[r2SCAN meta-GGA] monoclinic Ca1 Cu2 S4 Si1 (Pc): computed E_gap = 1.93 eV